Calculated properties

- the reaction Ni(acac)2* → Ni(acac)* + acac* on Ni(111), acac: acetylacetonate: rev-vdW-DF2 (remark: this method missed its lab check; close to its periodic image, so may depend on the cell's size; no saddle, and the path may rise further) Ea along the proposed path (from the adsorbed reactant) 0.60 eV, highest energy on the proposed pathway, relative to the vapour-phase reactant -1.57 eV
- the reaction Rh(CH2CHCH2)* → Rh* + CH2CHCH2* on Si-terminated MnP-type RhSi(011) (axes b < a < c): r²SCAN+rVV10//rev-vdW-DF2 (remark: the same calculation in rev-vdW-DF2 missed its lab check; no saddle was found on the path) Ea along the proposed path (from the adsorbed reactant) 1.14 eV
- reaction Al(EtCp)Cl* → AlCl* + (EtCp)* on Al-terminated RuAl(100): r²SCAN+rVV10//rev-vdW-DF2 (remark: the same calculation in rev-vdW-DF2 missed its lab check; no saddle, and the path may rise further) Ea along the proposed path (from the adsorbed reactant) 0.66 eV
- Ti(HF)(NH)F₃* formation from Ti(NH₂)F₄* on N/Ti-terminated TiN(100): rev-vdW-DF2 (remark: this method missed its lab check; no saddle, and the path may rise further) Ea along the proposed path (from the adsorbed reactant) 1.66 eV
- elementary step *SiClN(C(CH₃)(NCH(CH₃)₂))(CH(CH₃)₂) → *iPr-amd + *SiCl on CoSi₂(110) (Co/Si-terminated), iPr-amd: N,N'-diisopropylacetamidinate: RPBE//rev-vdW-DF2 (remark: no saddle, as the path falls straight to the products) Ea along the proposed path (from the adsorbed reactant) 0.26 eV
- the reaction AlHI* → AlI* + H* on Al-terminated γ-TiAl(110): r²SCAN+rVV10//rev-vdW-DF2 (remark: the same calculation in rev-vdW-DF2 missed its lab check; no saddle, as the path falls straight to the products; the slab's lower magnetic state isn't used) Ea along the proposed path (from the adsorbed reactant) 0.10 eV
- RhCl(PF₃)₂* dissociation into RhCl(PF₃)* and PF₃* on Cl-precovered Rh(111) (2.5 Cl/nm²), slab cell with a surface area of 1.57 nm²: optB88-vdW//rev-vdW-DF2 (remark: the same calculation in rev-vdW-DF2 missed its lab check on clean surfaces' barriers; it may split as it lands; no saddle, as the path falls straight to the products) Ea along the proposed path (from the adsorbed reactant) 0.01 eV
- reaction Mo(C6H6)2* → Mo(cyclo[CCHCHCHCHCH])(C6H6)* + H* on Si-terminated tetragonal MoSi2(112): RPBE//rev-vdW-DF2 (remark: the barrier may be too low, as DFT didn't follow the whole path; no saddle, as the path falls straight to the products; the reactant is unbound in this method, so this means little) Ea along the proposed path (from the adsorbed reactant) 0.42 eV